Calculated properties

the first intermediate in the aqueous cleavage of the Si-O bond of SiF3-OSi(OH)3 (a cluster model of SiO2) by F⁻ with NH4⁺ (3 further explicit waters, etchant at 1 mol/L, its parts already together, associative path; at this point: adduct) was studied in ωB97M-V/SMD//B3LYP-D4, where its Wiberg bond order (WBO) of the silicon–oxygen bond to the leaving group equals 0.69, its q$_{IAO}$(central Si) equals 2.05 e and its leaving O atom charge (IAO) equals -1.03 e.